First-principles data

Formula, Space group, Functional, Remark, ΔH_f [eV per atom]
MgAu2Se4, I41/a, WC, doubtful: it includes the strain energy of another functional's geometry, -0.37
Sc2AgZn, Cmcm, PBEsol, -, -0.34
Mg2Zn2S3Se, P3m1, PBEsol, -, -1.07
ordered Mo0.5W1.5Ta, Amm2, HSE06, doubtful: it includes the strain energy of another functional's geometry, -0.13
SrCo2Pb2, I4/mmm, LDA, -, 0.03
Mg4PdAu3Al2, C2, PBEsol, -, -0.53
Zr5Cd, P4/mmm, LDA, doubtful: it includes the strain energy of another functional's geometry, -0.03
YTiPdCu, F-43m, HSE06, -, -0.40
ordered Mg0.5Hg0.5Se, P3m1, PET-MAD-S 1.6 (machine-learned potential), -, -0.86
Mg4Pt3AuAl2, C2, r²SCAN+SOC, -, -0.80
ordered Ga0.75Al0.25As0.25Sb0.75, Cm, r²SCAN, -, -0.29
CaZn5P4, P-3m1, PET-OMat-S (machine-learned potential), -, -0.38
ordered Sn0.5Si2.5As4, Pm, PET-MAD-S 1.6 (machine-learned potential), -, 0.11
IrPt3, Pm-3m, PET-OMat-S (machine-learned potential), -, 0.08
ordered Mg0.25Zn0.25Cd0.5Te, Cm, LAK, doubtful: it includes the strain energy of another functional's geometry, -0.69
TaPt2, Immm, LDA, -, -0.77
SnSi6C, Pm, r²SCAN, -, 0.25
MgAl2ZrO6, P-3m1, r²SCAN+rVV10, -, -3.20
Cd3STeSe, Cm, PBEsol, -, -0.50
SnPbTi2O6, I4mm, HSE06, -, -2.40
ordered GeS0.2Se0.4Te0.4, R3m, PET-OMAD-S (machine-learned potential), -, -0.18
TlInPBi, Cc, rev-vdW-DF2, doubtful: it includes the strain energy of another functional's geometry, 0.13
LaMgZn2Al2, P-3m1, MACE-MPA-0 (machine-learned potential), -, -0.33
CaIrZn, Imma, optB86b-vdW, -, -0.46